* Hf2Pt9Ga (space group P4/mmm), neutral Pt vacancy (site 3 of 4), 24-atom cell: r2SCAN meta-GGA density of states within about 0.4 eV of the Fermi level 0.389 states/eV per atom
* Ga2BAs3 (space group I-4m2), (100) surface plane, film thickness 7.5 Å: r2SCAN meta-GGA surface energy 0.72 J/m²
* Ca3IrAl3Si2, (10-10)-oriented film, about 12 Å thick, orientation given in the ordered crystal's axes, with barium in place of the outermost calcium: HSE06 hybrid DFT density of states within about 0.2 eV of the Fermi level 0.432 states/eV per atom
* Ni2InBi (space group P-6m2), Sn substituting for Bi (site 1 of 2), 1 in 9: r2SCAN meta-GGA lattice constant a 5.353 Å, lattice constant c 8.624 Å, mean distance from the doped site to its 6 nearest neighbours 2.627 Å, change in volume per atom -0.690 %
* CaLa2Cu2O6 (space group I4/mmm), (101) surface plane, film thickness 7.4 Å: HSEsol (remark: doubtful: it includes the strain energy of another functional's geometry) surface energy 1.08 J/m²
* VRh6Al (space group P4/mmm), Au substituting for Rh (site 2 of 2), 1 in 24: MS1 (remark: doubtful: it includes the strain energy of another functional's geometry) substitution energy 0.28 eV
* CuHfP2 (space group P4/nmm): r2SCAN+SOC energy of formation -0.76 eV per atom
* WIrRh (space group P2_1/m), (010) surface plane, film thickness 4.3 Å: r2SCAN+SOC density of states within about 0.2 eV of the Fermi level 0.980 states/eV per atom
* Hf2CSb (space group P63/mmc), (11-20) surface, 6.8 Å film: r2SCAN+SOC work function 3.88 eV
* Y2Ni4GeSb3 (space group P-4m2), substitutional arsenic on the antimony site (As_Sb) (4-fold site), sublattice concentration 1/12: r2SCAN meta-GGA substitution energy -0.74 eV
* Zr2MoO6 (space group C2/m): r2SCAN meta-GGA volume 11.3 Å³ per atom
* scheelite-type ZrGeO4, (101) surface plane, film thickness 13.3 Å: r2SCAN meta-GGA calculated smallest direct gap 4.031 eV
* IrIn2O6 (space group Pnnm), (001) surface plane, film thickness 8.7 Å: r2SCAN meta-GGA density of states within about 0.2 eV of the Fermi level 0.498 states/eV per atom
* Nb2W2S5Te3 (space group Pm): r2SCAN+D3(BJ) density of states within about 0.4 eV of the Fermi level 0.394 states/eV per atom
* Ta2WTiC4 (space group I-4m2), (100) surface plane, film thickness 6.6 Å: r2SCAN+SOC calculated band gap 0.00 eV
* NbPt12Al3 (space group P4/mmm), neutral aluminum-site vacancy (V_Al) (site 1 of 2), 32-site supercell, all Δμ = 0 relative to the elemental phases: HSE06 hybrid DFT (remark: doubtful: it includes the strain energy of another functional's geometry) defect formation energy 4.25 eV